Computed values

1. hexagonal Al3 La2 Pd1 (P6_3/mmc): r2SCAN mean Bader basin volume (La) 23.1 Å³, mean Bader basin volume (Pd) 26.9 Å³, mean Bader basin volume (Al) 18.7 Å³
2. monoclinic Ba2 Co4 La2 O11 (P2/m): r2SCAN+U elastic constant (C46) -0.6 GPa